Compound	System	Theory	Remark	Result
bare β-Si3N4(0001)	Si atom (bonded to 4 O, and to N of the surface) of intact adsorbed Si(OEt)4, coverage 0.67 per nm²	r2SCAN+rVV10	the surface is metastable, as it has a lower form; partly dissociated, with a bond stretched by over 18%	minimum Si–O bond length 1.63 Å; longest Si-O bond distance 1.99 Å; Si(adsorbate)-N(surface) bond distance 1.75 Å; height relative to the topmost heavy atom of the surface before adsorption 1.4 Å
amorphous SiO2 with 4.1 F per nm²	surface Si atom (bonded to 4 O, and to N of the adsorbate; 1.2 Å below the adsorbate-free surface's top heavy atom) beside intact adsorbed Hf(NEt2)4, coverage 0.69 per nm²	r2SCAN+rVV10	one small patch, and a learned potential made the glass; the surface is metastable, as it has a lower form	minimum Si–O bond length 1.67 Å; longest Si-O bond distance 1.81 Å; surface–adsorbate Si–N bond length 1.90 Å